{"compound": "a regular In-O bond near the interface of amorphous SiO2 on amorphous InGaZnO4 (model 2)", "system": "0.4 Å into the amorphous SiO2 from interface 1, total charge 0, reaction: among the atoms of In-O + H2, a step that breaks H-H and forms In-H and O-H", "method": "RPBE", "remark": "one path at one site in one model; a more direct path may be much lower; not checked against measurements", "forward barrier [eV]": 1.63, "reverse barrier [eV]": 0.21}
{"compound": "V_O near the SiO2/Si(001) interface, model 2", "system": "1.4 Å into the amorphous SiO2 from interface 1, total charge +1, reaction: Si-H-Si → Si-Si + H on a nearby anion", "method": "HSE06", "remark": "one path at one site in one model; not checked against measurements", "forward barrier [eV]": 2.00, "reverse barrier [eV]": 1.57, "reaction energy (final less initial state) [eV]": 0.43}